Computed values

Within r2SCAN + T-matrix and Boltzmann transport, substitutional Fe on the C site in 3C-carborundum (space group F-43m, cubic) (charge +3, 3 unpaired electrons, Fe relaxed off the site, like an interstitial beside a vacancy, no free-carrier scattering, 1e20 defects/cm³) (remark: this method missed its lab check on dopants that give free carriers; leaves out scattering by the defect's spin or reorientation; may not be converged in the phonon mesh) is found to have a LTC at 300 K with the defect modelled solely by its mass difference ΔM of 276 W/mK. Within r2SCAN + T-matrix and Boltzmann transport, Mn on Ga's site in β-Ga2O3 (space group C2/m) (octahedral Ga site, neutral, 4 unpaired electrons, 1e20 defects/cm³, averaged over directions) (remark: this method missed its lab check; leaves out scattering by the defect's spin or reorientation) is found to have a κL (300 K, boundary MFP 20 nm) of 5.84 W/mK, a κL (300 K, boundary MFP 100 nm) of 9.44 W/mK and a κL (300 K, boundary MFP 1000 nm) of 14.2 W/mK.